According to HSE06, CuBGeS4 (space group I-4) has a theoretical smallest valence-to-conduction band gap at the same k-point of 2.980 eV.
According to SevenNet-0 (machine-learned potential), Ta2Re (space group I4/mmm) (using the Ta2Cr cell parameters) (remark: doubtful: it relaxed to a cell whose proportions differ from the given one's by over 8%) has a C11 of 325.2 GPa, a C12 of 281.6 GPa, a C13 of 275.6 GPa, a C33 of 238.5 GPa and a C44 of 60.64 GPa.
According to PBE0, Cd2Zn3S3Se2 (space group R3m) (+1.6% uniaxial strain along [0001]) has a theoretical smallest valence-to-conduction band gap at the same k-point of 2.874 eV.
At the r²SCAN+D3(BJ) level, Sb8S9 (space group R-3m) (-0.8% [1-100] uniaxial strain) shows an E_strain of 0.254 meV atom⁻¹ and a σ (uniaxial, tension positive) of -0.497 GPa.